Simulation summary

We ran r²SCAN+SOC on the (001) surface plane of orthorhombic Sc$_3$SeS$_2$ (space group Immm) (16.7 Å thick film) and found that its average DOS within approximately ±0.2 eV of the Fermi level is 0.645 states/eV per atom.
We ran vdW-DF-cx on Zr2CoGe (space group P21/m) (remark: doubtful: it includes the strain energy of another functional's geometry) and found that its formation energy from the elements is -0.6 eV per atom.
When the (100) surface plane of tetragonal Cd$_5$OS$_4$ (space group I$\bar{4}$m2) (8.1 Å thick film) is calculated with hybrid DFT (HSE06) (remark: doubtful: the cells may differ in a second way, such as a distortion that only some of them made, so their differences needn't come from the stated change), the surface formation energy is 0.4 J/m^2.
When tetragonal Co$_3$CuAl$_2$ (space group P4mm) is calculated with DFT (r2SCAN), the average volume per atom is 12 Å³ per atom.
We ran WC on the (100) surface of Na5H4F (space group C2/m) (9.7 Å film) (remark: doubtful: it includes the strain energy of another functional's geometry) and found that its surface formation energy is 0.7 J/m^2.
We ran DFT (r2SCAN) on tin on the antimony site in rhombohedral ordered AlAs$_{0.5}$Sb$_{0.5}$ (space group R$\bar{3}$m) (sublattice concentration 1/13) and found that its average DOS within approximately ±0.4 eV of the Fermi level is 0.311 states/eV per atom.
We ran r²SCAN+SOC on the (10$\bar{1}$0) surface plane of hexagonal BaPt$_2$In (space group P6$_3$/mmc) (4.0 Å thick film) (remark: doubtful: it includes the strain energy of another functional's geometry) and found that its surface formation energy is 1.1 J/m^2.
When a neutral antimony vacancy defect (8-fold site) in rhombohedral RbMg$_4$Sb$_3$ (space group R$\bar{3}$m) (supercell of 32 atoms) is calculated with hybrid DFT (HSE06), the calculated HOMO-LUMO energy gap ΔE$_{HL}$ is 0.000 eV.
We ran DFT (LDA) on antimony on the silicon site (site 3 of 9) in trigonal ordered Sn$_{0.25}$Si$_{0.75}$ (space group P3m1) (sublattice concentration 1/27) (remark: doubtful: it includes the strain energy of another functional's geometry) and found that its substitution energy E$_{sub}$ is 0.6 eV.
We ran DFT (r2SCAN) on ruthenium on the rhodium site (site 1 of 2) in tetragonal Ti$_2$CrRh$_2$CoAl$_2$ (space group P$\bar{4}$m2) (sublattice concentration 1/8) and found that its unit cell dimension a is 4.263 Å, its unit-cell edge length c is 6.058 Å, its average bond length at the dopant site (8 nearest neighbors) is 2.626 Å and its relative change in volume per atom is 0.043 %.
When antimony on the phosphorus site (site 1 of 7) in monoclinic Ga$_7$AlP$_7$As (space group Cm) (sublattice concentration 1/14) is calculated with DFT (r2SCAN), the calculated largest gap near E$_F$ is 1.327 eV and the calculated HOMO-LUMO energy gap ΔE$_{HL}$ is 1.327 eV.
When a (100) film of FePt2Ni8 (about 12 Å thick (on the ordered crystal's own axes)) is calculated with HSE12s, the net magnetic moment μ is 1.1 μB per atom.